DFT results

| Compound | Symmetry | System | Theory | Result |
|---|---|---|---|---|
| trigonal CaMg$_2$Bi$_2$ | P$\bar{3}$m1, trigonal | ε$_{biax}$ = +1.5% in the (0001) plane, all other strains zero | PBEsol | strain-induced change in total energy 3.846 meV per atom; average in-plane stress (tensile positive) 1.380 GPa |
| orthorhombic NiAu$_2$CuSn$_2$ | Immm, orthorhombic | +1.5% uniaxial strain parallel to [001] | r²SCAN | cell length a 3.922 Å; lattice parameter b 4.184 Å; lattice constant c 12.92 Å; theoretical density 11.80 g/cm3; mean nearest-neighbour distance 2.686 Å; distance from nickel to the closest atom in its first coordination shell 2.730 Å |
| monoclinic AlTaO$_4$ | C2/c, monoclinic | - | PBEsol | ε(0) 33.9 |
| Nb2Se5 | C2/m | - | PBEsol | lowest Γ-point phonon frequency excluding acoustic modes (imaginary reported as negative) -30.18 1/cm |